{"formula": "monoclinic Ca3Sc2HfAs6(010) slab", "sg": "C2/m, no. 12", "case": "5.9 Å film", "xc": "r2SCAN+SOC", "remark": "doubtful: it includes the strain energy of another functional's geometry", "surface formation energy [J/m2]": 1.04}
{"formula": "hexagonal Gd2O3(11-20) slab", "sg": "P-3m1, no. 164", "case": "5.6 Å film", "xc": "PET-OMat-S+D3(BJ) (machine-learned potential)", "surface formation energy [J/m2]": 1.66}